compound & system & method & remark & result \\
\hline
Zn(CH2CH3)2 on a clean ZrN(100) slab & coverage 0.73 per nm², intact & r2SCAN+rVV10 & - & shortest C_ads–Zr_surf bond distance 2.86 Å; shortest H_ads–Zr_surf bond distance 2.34 Å; shortest Zn_ads–N_surf bond distance 2.02 Å; largest Zn-C bond length change, adsorbed minus free molecule 0.094 Å; largest C-H bond length change, adsorbed minus free molecule 0.014 Å \\
GaMe3 adsorbed on bare monoclinic ZrO2(001) & coverage 0.93 per nm², intact & r2SCAN+rVV10 & the surface is metastable, as it has a lower form & shortest C_ads–Zr_surf bond distance 2.59 Å; shortest Ga_ads–O_surf bond distance 1.96 Å; largest Ga-C bond length change, adsorbed minus free molecule 0.136 Å; largest C-H bond length change, adsorbed minus free molecule 0.012 Å \\